Relaxed structures from a DFT study of one Xe atom in amorphous SiO2 of ordinary density, built by bond switching

They can include metastable forms, forms that only their symmetry keeps from distorting, and reference structures, such as a clean host or a free molecule. Many lattices were held, and may come from another functional. Learned potentials proposed many of the starting structures, and made any amorphous part.

A cell of the film with one added Xe (72 O, 36 Si and 1 Xe atoms), relaxed in r2SCAN+rVV10:
109
Lattice="11.7756 0.2864 0.1297 0.2856 11.2206 -0.2458 0.1298 -0.2514 12.2346" pbc="T T T"
O 3.262 4.177 -0.007
Si 11.592 8.211 0.147
O 9.622 4.517 0.34
O 10.295 9.162 0.326
O 1.122 2.727 0.431
O 6.599 5.262 0.612
O 0.369 0.268 0.693
O 5.506 10.919 0.792
Si 8.883 9.684 0.937
O 3.53 1.722 0.953
Si 2.611 3.056 0.964
O 8.623 2.287 1.225
O 0.836 7.974 1.272
O 9.138 11.058 1.726
Si 4.648 0.972 1.86
O 8.288 8.65 2.022
O 5.867 1.982 2.186
Si 6.339 5.253 2.202
O 2.726 6.312 2.188
Si 0.085 0.312 2.308
Si 9.081 1.35 2.44
O 2.542 3.665 2.463
O 4.826 4.879 2.527
Si 1.391 7.139 2.523
O 10.647 1.637 2.753
O 6.696 6.716 2.762
O 11.6 10.402 2.75
O 0.255 6.032 2.893
O 7.198 4.124 2.971
Si 3.3 5.01 2.961
O 9.319 6.41 2.991
O 1.4 0.745 3.129
Si 8.075 7.471 3.091
O 3.993 0.513 3.267
Si 6.747 2.629 3.38
O 8.106 1.775 3.654
Si 10.684 6.706 3.809
O 1.734 8.106 3.767
O 10.673 8.316 4.01
Si 2.64 0.518 4.149
Si 10.946 9.889 4.143
O 9.555 10.614 4.508
O 3.162 5.149 4.551
O 7.972 8.002 4.604
O 5.873 2.589 4.744
O 2.849 10.309 4.657
Si 1.77 9.166 4.989
O 10.737 5.982 5.235
O 2.625 1.668 5.286
O 12.07 10.132 5.284
O 6.854 0.296 5.71
Si 8.614 10.909 5.799
Si 6.148 1.719 6.086
Si 3.178 5.198 6.155
Si 7.976 8.014 6.217
O 2.121 8.413 6.363
O 8.344 9.539 6.625
Si 3.241 2.109 6.721
O 1.769 5.776 6.688
O 4.263 6.279 6.676
O 6.552 7.477 6.714
O 4.738 1.482 6.846
O 3.386 3.722 6.769
Si 10.543 6.437 6.773
O 9.159 0.796 6.902
O 9.056 7.036 6.909
O 7.209 2.545 6.995
O 11.579 7.602 7.237
Si 1.418 7.257 7.251
O 10.769 5.123 7.642
Si 5.555 6.581 7.593
Si 8.439 1.9 7.84
O 2.29 1.607 7.949
O 6.068 5.078 7.988
O 9.366 3.077 8.393
O 1.964 7.451 8.742
Si 10.568 4.065 8.82
O 5.292 7.463 8.93
O 11.881 3.146 8.968
O 7.794 1.061 9.071
Si 1.511 2.192 9.254
Xe 10.769 10.289 9.26
Si 5.914 4.436 9.469
O 6.004 2.838 9.695
O 2.444 3.348 9.861
O 4.495 4.941 10.062
O 10.262 4.936 10.15
Si 7.099 1.803 10.323
O 7.118 5.119 10.282
Si 2.152 7.356 10.335
O 1.234 1.076 10.429
Si 5.137 8.042 10.432
O 5.69 9.558 10.588
Si 3.106 4.5 10.749
O 2.155 5.8 10.799
O 3.556 8.026 10.788
O 0.88 8.097 11.002
O 8.248 2.66 11.06
O 6.434 0.709 11.284
O 6.024 7.181 11.497
Si 9.981 5.551 11.625
Si 7.112 5.995 11.623
O 10.738 1.987 11.697
O 8.653 6.503 11.734
Si 6.504 10.452 11.665
Si 0.492 1.276 11.874
O 7.918 9.726 12.01
O 11.21 6.439 12.148
Si 9.39 2.743 12.185

A cell of the film with one added Xe (72 O, 36 Si and 1 Xe atoms), relaxed in r2SCAN+rVV10:
109
Lattice="11.7756 0.2864 0.1297 0.2856 11.2206 -0.2458 0.1298 -0.2514 12.2346" pbc="T T T"
O 3.261 4.194 0.01
Si 11.579 8.203 0.14
O 10.287 9.164 0.302
O 1.139 2.705 0.391
O 9.628 4.475 0.404
O 0.422 0.239 0.641
O 6.521 5.256 0.597
O 5.516 10.911 0.775
Si 8.869 9.652 0.928
O 3.556 1.732 0.952
Si 2.615 3.049 0.957
O 8.578 2.198 1.165
O 0.837 7.975 1.255
O 9.109 11.001 1.768
Si 4.666 0.96 1.85
O 8.281 8.588 1.987
O 5.882 1.957 2.213
Si 6.308 5.238 2.196
O 2.702 6.291 2.171
Si 0.117 0.302 2.252
Si 9.078 1.311 2.399
O 2.517 3.649 2.46
Si 1.373 7.128 2.51
O 10.656 1.619 2.612
O 4.807 4.857 2.574
O 11.615 10.419 2.736
O 6.678 6.695 2.764
O 7.208 4.115 2.924
O 0.226 6.037 2.898
Si 3.268 4.997 2.965
O 1.423 0.743 3.094
O 9.296 6.38 3.059
Si 8.056 7.449 3.098
O 4.009 0.46 3.237
Si 6.781 2.628 3.379
O 8.154 1.789 3.635
Si 10.672 6.737 3.833
O 1.721 8.089 3.758
O 10.637 8.353 3.939
Si 2.662 0.494 4.119
Si 10.942 9.912 4.122
O 3.089 5.161 4.549
O 9.566 10.645 4.523
O 7.938 8.023 4.596
O 2.839 10.291 4.631
O 5.94 2.63 4.765
Si 1.761 9.154 4.973
O 2.725 1.638 5.258
O 10.773 6.11 5.3
O 12.063 10.118 5.271
Xe 11.362 2.902 5.445
O 6.887 0.339 5.723
Si 8.629 10.918 5.822
Si 6.201 1.766 6.113
Si 3.121 5.213 6.154
Si 7.932 8.032 6.21
O 2.111 8.415 6.353
O 8.308 9.549 6.624
Si 3.269 2.118 6.707
O 1.717 5.798 6.702
O 4.221 6.28 6.674
O 6.508 7.483 6.696
O 3.339 3.734 6.752
Si 10.521 6.525 6.84
O 4.788 1.556 6.878
O 9.016 7.078 6.926
O 9.195 0.745 6.974
O 7.285 2.555 7.029
Si 1.404 7.287 7.272
O 11.56 7.678 7.332
Si 5.517 6.586 7.585
O 10.71 5.22 7.731
O 2.297 1.606 7.917
Si 8.497 1.884 7.884
O 6.044 5.085 7.977
O 9.435 3.055 8.434
O 2.01 7.476 8.739
O 0.174 2.962 8.841
Si 10.587 4.099 8.861
O 5.259 7.465 8.925
O 7.843 1.053 9.115
Si 1.539 2.203 9.231
Si 5.922 4.444 9.461
O 6.022 2.844 9.678
O 2.524 3.297 9.873
O 4.514 4.949 10.083
O 10.26 4.904 10.223
Si 7.109 1.816 10.332
O 7.125 5.139 10.266
Si 2.149 7.347 10.333
O 1.207 1.067 10.373
Si 5.124 8.045 10.431
O 5.68 9.563 10.571
Si 3.123 4.491 10.752
O 2.147 5.778 10.765
O 3.547 8.014 10.817
O 0.844 8.068 10.967
O 8.243 2.703 11.06
O 6.434 0.719 11.284
O 6.032 7.196 11.486
Si 7.093 5.988 11.626
Si 6.507 10.452 11.645
O 10.735 1.96 11.685
Si 9.973 5.519 11.694
Si 0.5 1.259 11.835
O 8.64 6.462 11.795
O 7.92 9.722 11.993
Si 9.388 2.718 12.184
O 11.195 6.424 12.202

A cell of the film with one added Xe (72 O, 36 Si and 1 Xe atoms), relaxed in r2SCAN+rVV10:
109
Lattice="11.7756 0.2864 0.1297 0.2856 11.2206 -0.2458 0.1298 -0.2514 12.2346" pbc="T T T"
O 3.184 4.271 -0.025
Si 11.561 8.204 0.107
O 10.258 9.146 0.281
O 1.068 2.766 0.374
O 9.603 4.495 0.365
O 6.535 5.319 0.642
O 0.357 0.291 0.663
O 5.521 11.068 0.696
O 3.487 1.779 0.82
Si 2.557 3.101 0.904
Si 8.844 9.637 0.911
O 8.558 2.223 1.151
O 0.813 7.961 1.228
O 9.095 11.006 1.712
Si 4.599 1.076 1.767
O 8.275 8.579 1.993
O 5.796 2.094 2.125
Si 6.318 5.251 2.236
O 2.632 6.229 2.15
Xe 4.542 8.677 2.248
Si 0.046 0.34 2.272
Si 9.019 1.31 2.385
O 2.54 3.619 2.439
Si 1.34 7.114 2.486
O 4.801 4.907 2.587
O 10.577 1.633 2.696
O 11.596 10.417 2.714
O 0.2 6.017 2.857
O 6.724 6.66 2.872
O 7.199 4.11 2.957
Si 3.254 4.979 2.962
O 1.332 0.829 3.106
O 9.3 6.373 3.073
Si 8.083 7.459 3.133
O 3.927 0.63 3.172
Si 6.705 2.629 3.347
O 8.035 1.727 3.593
O 1.677 8.079 3.741
Si 10.681 6.713 3.833
O 10.651 8.33 3.961
Si 2.597 0.587 4.087
Si 10.932 9.901 4.102
O 3.065 5.133 4.546
O 2.806 10.35 4.549
O 9.542 10.625 4.472
O 7.978 8.069 4.618
O 5.841 2.571 4.715
Si 1.758 9.189 4.92
O 12.055 10.139 5.244
O 2.616 1.698 5.263
O 10.815 6.042 5.279
O 6.855 0.3 5.714
Si 8.633 10.937 5.78
Si 6.139 1.724 6.066
Si 3.167 5.223 6.147
Si 7.999 8.064 6.233
O 2.163 8.468 6.296
O 4.307 6.281 6.596
O 8.389 9.583 6.642
Si 3.23 2.13 6.701
O 1.798 5.849 6.731
O 6.577 7.529 6.743
O 9.2 0.846 6.832
O 4.728 1.503 6.831
O 3.366 3.746 6.768
Si 10.591 6.525 6.804
O 7.211 2.565 6.946
O 9.085 7.081 6.91
Si 1.452 7.354 7.231
O 11.61 7.717 7.239
Si 5.555 6.609 7.568
O 10.844 5.245 7.715
Si 8.479 1.955 7.762
O 2.273 1.615 7.92
O 6.083 5.117 7.978
O 9.379 3.173 8.27
O 2.009 7.607 8.707
Si 10.577 4.11 8.805
O 11.869 3.16 8.942
O 5.22 7.476 8.901
O 7.902 1.105 9.015
Si 1.492 2.192 9.226
Si 5.908 4.44 9.44
O 6.026 2.836 9.608
O 2.429 3.331 9.855
O 4.477 4.921 10.022
Si 7.141 1.825 10.24
O 10.225 4.897 10.171
O 7.086 5.104 10.301
Si 2.131 7.41 10.295
O 1.194 1.067 10.389
Si 5.105 8.059 10.409
O 5.657 9.576 10.555
Si 3.07 4.527 10.697
O 2.117 5.828 10.668
O 3.533 8.04 10.813
O 0.825 8.111 10.947
O 8.241 2.712 11.013
O 6.495 0.695 11.161
O 6.016 7.198 11.448
Si 9.955 5.528 11.639
Si 7.081 6.001 11.626
Si 6.506 10.48 11.596
O 10.7 1.969 11.658
O 8.63 6.482 11.744
Si 0.462 1.288 11.834
O 7.873 9.691 11.993
O 11.191 6.425 12.129
Si 9.363 2.734 12.159

A cell of the film with one added Xe (72 O, 36 Si and 1 Xe atoms), relaxed in r2SCAN+rVV10:
109
Lattice="11.7756 0.2864 0.1297 0.2856 11.2206 -0.2458 0.1298 -0.2514 12.2346" pbc="T T T"
O 3.243 4.226 0.078
Si 11.583 8.237 0.134
O 10.301 9.208 0.313
O 9.654 4.507 0.357
O 1.129 2.724 0.454
O 6.587 5.14 0.595
O 0.381 0.269 0.726
O 5.51 10.939 0.866
O 3.541 1.76 1.026
Si 2.601 3.079 1.025
Si 8.9 9.709 0.965
O 0.842 8 1.248
O 8.614 2.312 1.274
O 9.14 11.084 1.759
Si 4.653 0.994 1.929
O 8.339 8.666 2.055
Si 6.331 5.234 2.184
O 2.717 6.345 2.211
Si 0.083 0.322 2.339
O 5.871 1.997 2.275
Si 9.087 1.373 2.48
O 2.515 3.7 2.522
O 4.818 4.891 2.544
Si 1.374 7.171 2.516
O 6.703 6.729 2.646
O 10.655 1.661 2.777
O 11.566 10.419 2.77
O 0.232 6.071 2.89
O 7.209 4.154 3
Si 3.296 5.048 2.989
O 9.306 6.397 3.022
Si 8.064 7.462 3.08
O 1.393 0.756 3.168
O 3.99 0.514 3.323
Si 6.776 2.665 3.438
O 8.13 1.803 3.705
Si 10.67 6.726 3.829
O 1.686 8.15 3.758
O 10.621 8.336 4.026
Si 2.63 0.527 4.192
Si 10.887 9.91 4.155
O 9.488 10.618 4.533
O 3.19 5.226 4.579
O 7.881 7.959 4.597
O 2.802 10.318 4.691
O 5.942 2.682 4.823
Si 1.701 9.191 4.993
O 2.65 1.675 5.328
O 10.756 6.021 5.262
O 12.009 10.168 5.293
O 6.834 0.355 5.788
Si 8.569 10.892 5.847
Si 6.196 1.813 6.166
Si 3.109 5.26 6.182
Si 7.898 7.976 6.21
O 2.001 8.42 6.362
O 1.666 5.814 6.641
O 8.248 9.503 6.619
O 6.487 7.417 6.724
Si 3.23 2.178 6.755
O 3.273 3.788 6.796
O 4.165 6.317 6.804
Si 10.488 6.434 6.801
O 4.771 1.689 6.915
O 8.99 7.006 6.892
O 9.17 0.697 6.997
O 7.309 2.554 7.084
Si 1.331 7.269 7.27
O 11.485 7.603 7.347
O 10.68 5.091 7.638
Si 5.521 6.537 7.652
Xe 4.365 10.105 7.799
Si 8.499 1.834 7.93
O 2.273 1.647 7.966
O 6.003 5.007 7.99
O 9.472 2.966 8.497
O 1.96 7.433 8.732
O 0.186 2.988 8.915
Si 10.581 4.075 8.864
O 5.387 7.358 9.044
O 7.824 1.012 9.156
Si 1.536 2.208 9.302
Si 5.909 4.404 9.494
O 6.009 2.809 9.726
O 2.542 3.269 9.956
O 4.517 4.925 10.14
O 10.233 4.971 10.166
O 7.124 5.119 10.268
Si 2.132 7.327 10.325
O 1.197 1.067 10.44
Si 7.092 1.776 10.375
Si 5.139 7.973 10.522
O 5.678 9.488 10.713
Si 3.12 4.49 10.807
O 2.126 5.763 10.776
O 3.543 7.967 10.802
O 0.852 8.09 10.962
O 8.228 2.65 11.114
O 6.394 0.687 11.319
O 5.992 7.109 11.609
O 10.725 1.959 11.736
Si 9.971 5.556 11.656
Si 7.096 5.933 11.652
Si 6.49 10.44 11.734
O 8.623 6.472 11.794
Si 0.489 1.272 11.902
O 7.92 9.742 12.056
Si 9.387 2.738 12.22
O 11.185 6.466 12.171

A cell of the film with one added Xe (72 O, 36 Si and 1 Xe atoms), relaxed in r2SCAN+rVV10:
109
Lattice="11.4902 0.0023 0.0494 0.0017 11.7105 0.0344 0.0495 0.0341 11.5699" pbc="T T T"
O 4.946 4.175 0.241
O 2.57 5.824 0.203
Si 6.051 7.625 0.233
O 0.761 7.677 0.234
Si 1.238 2.076 0.353
Si 4.297 2.688 0.399
O 2.711 2.705 0.651
O 1.282 0.519 0.823
O 5.081 6.691 1.122
O 0.169 2.993 1.165
Si 8.119 4.203 1.15
Si 1.552 6.608 1.198
O 7.08 8.401 1.169
Si 6.761 1.534 1.466
Si 5.322 5.15 1.494
O 5.197 2.021 1.61
O 7.896 2.672 1.579
O 9.598 4.687 1.557
O 6.91 5.036 1.855
O 0.577 5.516 1.897
Si 11.07 4.246 2.076
O 9.275 9.243 2.079
O 2.408 7.451 2.308
Si 1.237 11.52 2.304
Si 7.814 8.716 2.545
O 2.16 10.177 2.454
O 11.187 11.055 2.6
O 7.116 0.544 2.664
O 4.34 4.702 2.671
O 0.188 8.472 2.81
Si 10.552 9.607 2.971
Si 1.764 8.718 3.091
O 1.712 0.96 3.29
O 7.064 9.826 3.434
O 7.867 7.417 3.506
O 10.873 3.811 3.632
Si 7.158 11.325 4.008
O 3.401 2.79 4.23
Si 4.185 4.196 4.183
O 10.108 9.612 4.513
Si 2.447 1.551 4.594
O 8.35 3.765 4.564
O 2.001 8.751 4.684
O 5.673 4.028 4.784
Si 9.925 3.614 4.937
O 3.3 5.339 4.889
O 5.853 11.588 4.911
O 8.502 11.578 4.899
O 9.814 6.887 5.096
Si 8.211 7.162 5.061
O 3.294 0.36 5.258
Si 7.106 4.319 5.459
Si 9.819 10.824 5.521
O 1.306 2.044 5.627
O 10.135 2.188 5.631
O 7.346 5.912 5.622
O 0.879 6.243 5.662
O 4.199 9.608 5.663
O 11.187 11.658 5.728
Si 4.549 11.195 5.76
O 7.823 8.411 6.016
O 10.365 4.618 6.129
Si 2.403 5.892 6.1
Si 10.816 6.163 6.138
Si 2.837 8.819 6.071
Si 11.412 1.447 6.263
O 3.081 7.294 6.582
O 7.119 3.574 6.898
O 9.561 10.163 6.966
O 2.381 4.727 7.216
Si 8.264 9.276 7.314
O 2.072 9.615 7.272
O 4.803 11.481 7.334
O 10.584 6.815 7.596
O 4.624 3.369 7.684
O 7.152 10.375 7.655
O 11.452 1.534 7.883
Si 6.163 3.381 8.186
Si 3.128 3.685 8.206
O 2.414 2.252 8.3
Si 5.705 10.557 8.305
O 5.128 9.045 8.477
O 8.595 8.317 8.559
Si 9.531 7.023 8.806
Si 1.774 9.946 8.842
Si 1.186 1.393 8.901
O 8.585 5.737 8.949
O 6.605 2.026 8.976
O 1.549 11.529 9.032
O 6.265 4.651 9.178
O 0.538 9.056 9.408
O 3.096 4.436 9.644
O 1.384 6.523 9.559
O 3.943 6.956 9.68
O 5.764 11.325 9.715
Si 4.289 8.536 9.762
O 2.991 9.487 9.815
Si 7.42 5.389 10.012
Si 6 1.122 10.185
Si 2.78 5.928 10.159
O 10.364 7.212 10.174
Si 0.417 7.658 10.23
O 0.866 2.042 10.355
O 4.607 1.846 10.625
O 6.881 6.744 10.713
Xe 9.69 11.176 10.689
O 8.022 4.386 11.119
O 5.181 8.766 11.084
O 6.918 0.997 11.516

A cell of the film with one added Xe (72 O, 36 Si and 1 Xe atoms), relaxed in r2SCAN+rVV10:
109
Lattice="11.4902 0.0023 0.0494 0.0017 11.7105 0.0344 0.0495 0.0341 11.5699" pbc="T T T"
O 4.954 4.227 0.248
O 2.562 5.814 0.186
O 0.693 7.608 0.25
Si 5.958 7.672 0.328
Si 1.305 1.999 0.359
Si 4.326 2.725 0.379
O 2.744 2.701 0.648
O 1.384 0.456 0.853
O 0.193 2.909 1.136
Si 8.134 4.244 1.116
Si 1.528 6.554 1.194
O 7.013 8.479 1.202
O 5.064 6.709 1.263
Si 6.789 1.552 1.426
O 7.921 2.695 1.479
O 9.636 4.657 1.518
Si 5.338 5.152 1.539
O 5.234 2.048 1.57
O 6.933 5.039 1.879
O 0.604 5.426 1.905
O 9.265 9.259 2.03
Si 11.085 4.161 2.055
O 2.367 7.407 2.303
Si 1.271 11.483 2.335
Si 7.803 8.776 2.55
O 2.172 10.133 2.508
O 11.205 11.044 2.573
O 7.105 0.612 2.671
O 4.365 4.633 2.691
O 0.16 8.465 2.842
Si 10.534 9.614 2.944
Si 1.745 8.668 3.106
O 1.725 0.943 3.307
O 7.083 9.894 3.45
O 7.849 7.483 3.517
O 10.848 3.71 3.605
Si 7.133 11.396 4.014
Si 4.194 4.159 4.209
O 3.482 2.715 4.264
O 10.015 9.666 4.464
Si 2.465 1.524 4.611
O 8.339 3.723 4.582
O 2.015 8.664 4.69
O 5.674 4.077 4.846
Si 9.922 3.599 4.939
O 3.226 5.269 4.856
O 5.816 11.607 4.922
O 8.479 11.691 4.883
O 9.852 6.956 5.03
Si 8.244 7.21 5.057
O 3.245 0.296 5.29
Si 7.129 4.347 5.482
Si 9.796 10.907 5.454
O 1.325 2.07 5.619
O 7.41 5.935 5.6
O 11.199 11.696 5.581
O 10.158 2.234 5.747
O 0.88 6.278 5.731
O 4.204 9.568 5.674
Si 4.527 11.162 5.776
O 10.345 4.683 6.06
Si 2.401 5.854 6.104
Si 10.797 6.222 6.116
O 7.882 8.424 6.069
Si 2.857 8.743 6.067
Si 11.451 1.425 6.25
O 3.155 7.224 6.565
O 7.147 3.643 6.941
O 9.552 10.304 6.923
O 2.38 4.685 7.212
Si 8.29 9.383 7.311
O 2.035 9.486 7.261
O 4.745 11.437 7.357
O 10.472 6.885 7.554
O 7.114 10.427 7.604
O 4.639 3.361 7.687
O 0.053 1.328 7.813
Si 6.173 3.404 8.206
Si 3.136 3.653 8.203
O 2.453 2.205 8.275
Si 5.692 10.551 8.32
O 5.174 9.026 8.549
O 8.676 8.544 8.622
Si 9.465 7.148 8.795
Si 1.759 9.845 8.826
Si 1.286 1.274 8.881
O 8.35 5.998 8.888
O 6.649 2.042 8.969
O 1.688 11.433 9.001
O 6.207 4.659 9.22
Xe 10.648 3.966 9.354
O 0.469 9.066 9.439
O 1.411 6.572 9.541
O 3.059 4.406 9.64
O 3.996 6.885 9.676
O 5.764 11.34 9.714
Si 4.289 8.476 9.786
O 2.939 9.332 9.798
Si 7.31 5.508 10.016
Si 2.781 5.912 10.144
Si 6.036 1.133 10.173
O 10.334 7.188 10.153
Si 0.384 7.644 10.236
O 0.992 1.846 10.364
O 4.658 1.895 10.603
O 6.739 6.811 10.767
O 8.011 4.544 11.103
O 5.045 8.77 11.177
O 6.964 0.964 11.495

A cell of the film with one added Xe (72 O, 36 Si and 1 Xe atoms), relaxed in r2SCAN+rVV10:
109
Lattice="11.4902 0.0023 0.0494 0.0017 11.7105 0.0344 0.0495 0.0341 11.5699" pbc="T T T"
O 4.928 4.196 0.186
O 2.592 5.9 0.214
Si 6.159 7.569 0.153
O 0.718 7.683 0.278
Si 1.286 2.064 0.383
Si 4.375 2.678 0.38
O 2.794 2.614 0.676
O 1.229 0.513 0.871
O 5.144 6.678 1.038
Si 8.215 4.177 1.12
O 7.074 8.41 1.146
O 0.249 3.029 1.181
Si 1.562 6.648 1.229
Si 6.897 1.532 1.421
Si 5.364 5.139 1.44
Xe 4.552 10.713 1.358
O 5.367 2.115 1.571
O 8.062 2.639 1.553
O 9.664 4.72 1.567
O 6.955 4.977 1.776
O 0.638 5.529 1.953
O 9.254 9.239 2.036
Si 11.125 4.26 2.105
O 2.378 7.525 2.346
Si 1.108 11.571 2.375
Si 7.805 8.71 2.526
O 7.221 0.55 2.64
O 4.39 4.74 2.644
O 1.978 10.225 2.643
O 11.056 11.098 2.611
O 0.105 8.461 2.85
Si 10.487 9.62 2.973
Si 1.664 8.722 3.185
O 1.579 1.043 3.325
O 7.101 9.826 3.443
O 7.865 7.402 3.475
O 10.904 3.796 3.652
Si 7.179 11.338 3.991
Si 4.202 4.215 4.149
O 3.355 2.84 4.18
O 10.038 9.627 4.514
Si 2.41 1.604 4.586
O 8.374 3.734 4.551
O 5.684 3.988 4.752
O 1.901 8.717 4.774
O 5.83 11.597 4.83
O 3.352 5.368 4.883
O 8.479 11.606 4.943
Si 9.945 3.606 4.953
Si 8.223 7.14 5.028
O 9.83 6.875 5.061
O 3.288 0.401 5.185
Si 7.117 4.291 5.427
Si 9.797 10.836 5.54
O 7.356 5.886 5.577
O 0.905 6.209 5.639
O 4.134 9.643 5.62
O 1.317 2.059 5.686
O 10.155 2.197 5.685
Si 4.529 11.222 5.694
O 11.178 11.656 5.742
O 7.832 8.379 5.992
O 10.363 4.632 6.136
Si 2.433 5.895 6.093
Si 10.839 6.169 6.113
Si 2.813 8.827 6.111
Si 11.426 1.435 6.304
O 3.089 7.3 6.6
O 7.123 3.559 6.869
O 9.552 10.15 6.976
O 2.419 4.729 7.209
Si 8.257 9.245 7.293
O 2.08 9.607 7.342
O 4.818 11.526 7.262
O 10.626 6.863 7.559
O 7.132 10.335 7.614
O 4.646 3.39 7.731
O 11.486 1.473 7.927
Si 6.2 3.364 8.177
Si 3.14 3.694 8.225
Si 5.682 10.568 8.236
O 2.439 2.253 8.308
O 5.03 9.077 8.337
O 8.576 8.277 8.535
Si 9.566 7.019 8.772
Si 1.235 1.381 8.936
O 6.658 1.994 8.929
O 8.688 5.681 8.896
Si 1.804 9.941 8.917
O 1.645 11.53 9.108
O 6.357 4.615 9.184
O 0.525 9.125 9.499
O 1.392 6.584 9.582
O 3.967 6.896 9.6
O 3.036 4.432 9.669
Si 4.322 8.474 9.658
O 5.779 11.313 9.66
O 3.013 9.398 9.868
Si 7.555 5.316 9.986
Si 6.077 1.096 10.155
Si 2.775 5.944 10.163
O 10.366 7.23 10.155
Si 0.407 7.695 10.268
O 0.913 2.035 10.385
O 4.697 1.834 10.615
O 7.069 6.661 10.735
O 5.369 8.657 10.857
O 8.162 4.302 11.079
O 7.042 0.985 11.462

A cell of the film with one added Xe (72 O, 36 Si and 1 Xe atoms), relaxed in r2SCAN+rVV10:
109
Lattice="11.4902 0.0023 0.0494 0.0017 11.7105 0.0344 0.0495 0.0341 11.5699" pbc="T T T"
O 2.541 5.82 0.218
Si 6.022 7.621 0.248
O 0.728 7.668 0.248
O 4.922 4.171 0.257
Si 1.215 2.072 0.368
Si 4.274 2.683 0.414
O 2.688 2.7 0.664
O 1.259 0.515 0.838
O 5.056 6.686 1.14
O 0.146 2.988 1.181
Si 8.093 4.196 1.168
Si 1.522 6.603 1.214
O 7.048 8.402 1.182
Si 6.735 1.526 1.485
Si 5.297 5.144 1.512
O 5.172 2.017 1.627
O 7.871 2.664 1.594
O 9.572 4.68 1.572
O 6.885 5.028 1.875
O 0.549 5.511 1.916
Si 11.043 4.24 2.093
O 9.243 9.249 2.086
O 2.376 7.448 2.322
Si 1.209 11.518 2.319
O 2.131 10.175 2.473
Si 7.785 8.715 2.557
O 11.157 11.057 2.611
O 7.089 0.541 2.688
O 4.314 4.697 2.687
O 0.155 8.473 2.816
Si 10.521 9.609 2.979
Si 1.731 8.714 3.106
O 1.681 0.958 3.307
O 7.846 7.413 3.512
O 7.034 9.82 3.452
O 10.844 3.803 3.648
Si 7.128 11.319 4.029
O 3.367 2.789 4.247
Si 4.157 4.192 4.199
O 10.079 9.61 4.522
Si 2.416 1.549 4.611
O 8.319 3.749 4.576
O 1.961 8.743 4.7
O 5.644 4.014 4.8
O 3.278 5.339 4.905
O 5.821 11.582 4.929
O 8.471 11.571 4.923
Si 9.894 3.604 4.951
O 9.789 6.88 5.105
Si 8.185 7.152 5.067
O 3.264 0.359 5.275
Si 7.078 4.308 5.472
Si 9.79 10.816 5.538
O 1.275 2.039 5.645
O 10.105 2.179 5.646
O 7.32 5.901 5.624
O 0.85 6.227 5.679
O 4.161 9.604 5.676
Si 4.516 11.19 5.776
O 11.157 11.65 5.75
O 7.794 8.399 6.024
O 10.329 4.611 6.144
Si 2.376 5.886 6.117
Si 2.8 8.815 6.086
Si 10.786 6.154 6.151
Si 11.382 1.44 6.281
O 3.044 7.292 6.6
O 7.093 3.57 6.915
O 9.534 10.146 6.978
O 2.363 4.719 7.231
Si 8.232 9.263 7.323
O 2.035 9.612 7.286
O 4.77 11.473 7.351
O 10.552 6.808 7.608
O 4.6 3.355 7.705
O 7.12 10.364 7.659
O 11.422 1.531 7.901
Si 6.141 3.374 8.205
Si 3.105 3.676 8.223
O 2.387 2.245 8.316
Si 5.677 10.549 8.318
O 5.1 9.038 8.492
O 8.558 8.305 8.57
Si 9.499 7.016 8.819
Si 1.157 1.389 8.918
Si 1.742 9.942 8.857
O 6.59 2.022 8.997
O 8.557 5.728 8.966
O 1.519 11.524 9.049
O 6.236 4.645 9.195
O 0.507 9.052 9.425
O 1.353 6.516 9.573
O 3.068 4.429 9.661
O 3.912 6.95 9.694
O 5.745 11.319 9.726
Si 4.259 8.529 9.776
O 2.96 9.479 9.827
Si 7.391 5.384 10.029
Si 5.981 1.114 10.203
Si 2.75 5.922 10.174
O 10.332 7.208 10.185
Si 0.386 7.652 10.244
O 0.839 2.038 10.371
O 4.588 1.84 10.641
Xe 9.658 11.207 10.629
O 6.852 6.739 10.729
O 7.993 4.381 11.137
O 5.148 8.759 11.098
O 6.892 0.981 11.538
